Simulation summary

Q: What does PET-OMATPES, in a cluster expansion on structures that the potential relaxed and DFT didn't give for FeTiTaO6 (P4_2nm, no. 102) (pair: Ta Ti)?
A: The antisite fraction at 1000 K from an MLIP-based cluster expansion is 50 % and the ordering energy ΔE_ord (CE trained on ML potential energies) is 4 meV per atom.

Q: What does HSE06 with spin-orbit coupling give for SrIn2S4 (Pnma, no. 62)?
A: The calculated bandgap is 2.39 eV.